## Au2K3RbSb2 (Pm), V(Au)⁰, relative to the pure elements, supercell of 32 atoms
PBEsol results
remark: doubtful
E_f: 1.1 eV

## Zn6Au3La2 (P31m), V(Au)⁰, relative to the pure elements, supercell of 33 atoms
PBEsol results
E_f: 1.5 eV

## Hg4SSeTe2 (I-42m), neutral Hg-on-S antisite, 32-atom cell, from the pure elements
mBEEF results
remark: doubtful: it includes the strain energy of another functional's geometry
E_f: 1.4 eV

## Pt7Sc (Fm-3m), V(Pt)⁰ (next to 10 Pt and 2 Sc), 32-atom simulation cell, Pt-rich chemical potentials
TM results
remark: doubtful: it includes the strain energy of another functional's geometry
E_f: 1.8 eV

## ZnHg3Cd4S8 (Pm), Hg(Cd)⁰ (site 3 of 4), relative to the pure elements, supercell of 32 atoms
r²SCAN+SOC results
remark: doubtful: it includes the strain energy of another functional's geometry
E_f: 1.1 eV

## PdPt14Mn (P4/mmm), V(Pt)⁰ (site 4 of 5), relative to the pure elements, supercell of 32 atoms
PBEsol results
E_f: 1.3 eV

## HfSnSSe3, neutral S-on-Sn antisite in a sheet, 24-atom cell, from the pure elements
r²SCAN results
E_f: 2.5 eV

## Ga2Cu5Au (I4/mmm), Au(Ga)⁰, relative to the pure elements, supercell of 32 atoms
PBEsol results
remark: doubtful
E_f: 0.3 eV

## GeSi7 (Pmn21), neutral Si interstitial, 32-atom cell, Si-rich
SevenNet-0 (machine-learned potential) results
E_f: 2.7 eV

## Ge3Si2 (I41/amd), H(i)⁰, 30-atom simulation cell, Si-rich chemical potentials
LDA results
remark: doubtful: it includes the strain energy of another functional's geometry
E_f: 1.3 eV

## Ag2Pt3 (P1), V(Ag)⁰ (site 3 of 4), 30-atom simulation cell, Pt-rich chemical potentials
MS-B86bl results
remark: doubtful: it includes the strain energy of another functional's geometry
E_f: 1.4 eV

## ZnAgSr2 (P4/mmm), V(Ag)⁰, relative to the pure elements, supercell of 32 atoms
PBEsol results
E_f: 0.6 eV